{"formula": "Cl-covered Si₀.₅Ge₀.₅(100)(2×1) (two Cl per dimer, one on each atom)", "case": "recoil ejection of GeCl from the surface, single 7.903 eV recoil event, entire GeCl fragment knocked perpendicularly away from the surface, initially held by 3 Ge–Si bonds with its Ge atom 2.09 Å lower than the highest atom, lateral cell area 1.22 nm², 0 K", "xc": "r2SCAN molecular dynamics", "maximum retarding force on the recoiling GeCl fragment [eV/Å]": 4.10, "GeCl displacement along the outward normal at peak force [Å]": 1.13, "outgoing polar angle θ_out of GeCl at the point of escape [degrees]": 36, "parallel kinetic energy E_∥ of GeCl on clearing the surface [eV]": 0.18, "rovibrational kinetic energy of GeCl as it clears the surface [eV]": 0.16, "slab kinetic energy at the moment of GeCl escape [eV]": 1.16}